First-principles data

Compound & Space group & System & Theory & Remark & Result & expt. \\
\hline
NiCuAl & Cmcm, No. 63 & biaxial ε∥ = +1.2%, (010) plane & PBEsol & - & min. optical phonon freq. at Γ (imag. as negative) 91.22 cm⁻¹ & - \\
K2SnMg2Te4 & C2/m, No. 12 & - & LDA & doubtful & directionally averaged hole effective mass (harmonic mean) 0.577 m₀ & - \\
NaCaAsO4 & I-4, No. 82 & - & PBEsol & - & heat of formation -2.07 eV atom⁻¹ & - \\
MgCd2STe2 & C2, No. 5 & - & PET-OMat-S (machine-learned potential) & doubtful & heat of formation -0.54 eV atom⁻¹ & - \\
MgSeF & C2/m, No. 12 & - & r²SCAN & - & ρ 3.501 g/cm3; avg. NN distance rNN 2.122 Å; length of lattice vector a 10.47 Å; cell parameter along the b axis 3.579 Å; lattice parameter c 6.356 Å; interaxial angle β in the conventional cell 103.0 ° & - \\
MgLa2HfO6 & R3, No. 146 & - & PBEsol & - & theoretical lowest direct bandgap 4.465 eV & - \\
Mg2SnGeSe6 & R3, No. 146 & - & SevenNet-l3i5 (machine-learned potential) & - & bulk modulus B 53 GPa & - \\
Y2Mn2CoRuGe4 & C222, No. 21 & - & r²SCAN+rVV10 & - & theoretical band gap Eg 0.00 eV & - \\
In4NP2As & R3m, No. 160 & - & PBEsol & - & bulk modulus B 70 GPa & - \\
AgCuHgPbTe4 & I-4, No. 82 & - & PBEsol & - & heat of formation -0.06 eV atom⁻¹ & - \\
Ta2TiC3 & Immm & - & HSE06 & - & N(E) within ~0.2 eV of EF 0.244 states/eV per atom & - \\
α-Bi2O3 & P21/c & -0.8% biaxial strain in the (001) plane & PBEsol & - & εs 34.0 & unstrained Bi2O3 (P21/c): static permittivity = 18.2 (298 K, at 2 MHz) \\
MgCd2C3N6 & C2/m & - & r²SCAN & - & average electron effective mass 0.68 m₀ & - \\
Sr2GeN2F2 & P-3m1, No. 164 & - & DD-r²SCANH & - & theoretical lowest direct bandgap 4.369 eV & - \\
GaAl2P2Sb & Imm2, No. 44 & - & HSE06 & - & average electron effective mass 0.21 m₀ & - \\
Nb3TiC2Ge2 & P3m1 & - & PBEsol & - & atomic volume 13.8 Å3/atom & - \\